r²SCAN with HSE06 band edges gives substitutional iron on the lithium site in GeLi4O4 (Cmcm, orthorhombic) (Wyckoff position 8g (0.15, 0.27, 0.25)) a transition level below conduction band (-1/-2) of 0.29 eV. HSE06 + spin-orbit coupling predicts that electrons in YNb3S6 (P63/mcm) has a highest power factor over relaxation time (600 K) of 23 ×10¹⁰ W/(m K² s) and a highest power factor over relaxation time (900 K) of 38 ×10¹⁰ W/(m K² s). r²SCAN+U+rVV10 gives V6O5F19 (P1) an energy above hull of 19 meV/atom. r²SCAN+rVV10 gives Pb(110) (Fm-3m)/SrTa4O11(10-12) (P6322) an interface dipole of -0.15 eV. r²SCAN + spin-orbit coupling predicts that CrPTi (P-62m, hexagonal) has an orbital moments (spins along c, Cr) of 0.007 μB and an orbital moments (spins along a, Cr) of 0.008 μB. r²SCAN+rVV10 gives AuClFRb3 (P21/m, monoclinic) a field gradient Vzz (Au) of -2.79 ×10²¹ V/m², a field gradient's asymmetry (Au) of 0.69, a quadrupole coupling size (Au) of 36.9 MHz and a highest NQR line (Au) of 19.8 MHz. r2SCAN predicts that ErAu in contact with AlGaN2(10-10) has an interface energy of 0.21 J/m². r2SCAN predicts that AlFe2Si (Pm-3m, cubic) has a lowest plasmon of 23.12 eV.